Computed values

[r2SCAN] triclinic AgAlSiTe2Se2 (P1, triclinic): electron effective mass = 1.06 m_0
[vdW-DF2] triclinic C2H7N3S2 (P-1, triclinic): electron effective mass = 1.67 m_0
[r2SCAN] andalusite (Al2SiO5), at 16 GPa: electron effective mass = 0.50 m_0
[PBEsol] Cd3Mg3S2Se4 (P3m1), -2% uniaxial strain along [11-20]: electron effective mass = 0.15 m_0
[r2SCAN] monoclinic GaAl3As2P2 (Pm, monoclinic) (remark: doubtful): electron effective mass = 0.34 m_0
[M11-L] tetragonal K2ZnCdAs2 (P-4m2, tetragonal): electron effective mass = 0.16 m_0
[HSE06] monoclinic GeO2 (P2_1/c, monoclinic): electron effective mass = 0.41 m_0
[SCAN] cubic Be6CdHgTe8 (F-43m, cubic): electron effective mass = 0.13 m_0
[r2SCAN] Pb2LiCuS2F2 (P-4m2), -2.4% biaxial strain in the (001) plane (remark: doubtful): electron effective mass = 0.33 m_0
[LDA] monoclinic ordered Zn0.5Hg0.5S (P2_1/m, monoclinic): electron effective mass = 0.16 m_0
[r2SCAN] Al4PAsSb2 (Cm), +3% uniaxial strain along [001], other dimensions held (remark: doubtful): electron effective mass = 0.34 m_0
[r²SCAN+D4] orthorhombic ordered In0.4Ga0.6P (Imm2, orthorhombic), -0.8% biaxial strain in the (100) plane: electron effective mass = 0.39 m_0
[PBEsol] tetragonal K6ZnCdH10 (I-42m, tetragonal): electron effective mass = 0.59 m_0
[GLLB-SC] cubic TiRuAl2 (F-43m, cubic) (remark: doubtful): electron effective mass = 0.54 m_0
[PBEsol] trigonal CsKSF6 (P312, trigonal) (remark: doubtful): electron effective mass = 2.32 m_0
[PBEsol] tetragonal LuAgOSe (P4/nmm, tetragonal): electron effective mass = 0.15 m_0
[PBEsol+D3(BJ)] SnCl3Br (Pmn21), at 0.5 GPa: electron effective mass = 0.78 m_0
[HSE06+D3] monoclinic C6H14N2 (P2_1/c, monoclinic), +0.75% biaxial strain in the (001) plane: electron effective mass = 1.24 m_0
[TASK] AlGaS2 (Cm) (remark: doubtful): electron effective mass = 0.55 m_0
[HSE06] δ-VPO5, -1% uniaxial strain along [001]: electron effective mass = 2.72 m_0
[r2SCAN] rhombohedral Li2PbF6 (R3, rhombohedral): electron effective mass = 1.10 m_0
[PBEsol] trigonal MgCd4Zn3S8 (P3m1, trigonal): electron effective mass = 0.15 m_0
[PBEsol] rhombohedral Y3Ga2Al2N7 (R3m, rhombohedral): electron effective mass = 0.31 m_0
[r2SCAN] trigonal Li3AcAs2 (P-3m1, trigonal): electron effective mass = 0.34 m_0
[mTASK] ThSF2 (Pmmn) (remark: doubtful): electron effective mass = 3.21 m_0
[PBEsol] rhombohedral SrP2PtO6 (R-3m, rhombohedral) (remark: doubtful): electron effective mass = 0.88 m_0
[r2SCAN] cubic LiLuPtGe (F-43m, cubic): electron effective mass = 0.25 m_0
[r²SCAN+D3(BJ)] monoclinic C2H2N6O4 (P2_1/c, monoclinic), at 6 GPa (remark: doubtful): electron effective mass = 4.64 m_0
[PBEsol] hexagonal Ba9Te2SeC9 (P-62m, hexagonal): electron effective mass = 1.27 m_0
[rSCAN] tetragonal Cs3TaO4 (I-42m, tetragonal): electron effective mass = 0.48 m_0
[MS0] trigonal CaK2Se2 (P-3m1, trigonal), -0.8% biaxial strain in the (10-10) plane: electron effective mass = 0.30 m_0
[PBEsol] monoclinic Pb2BiTaO6 (C2/m, monoclinic), -3% biaxial strain in the (100) plane (remark: doubtful): electron effective mass = 0.49 m_0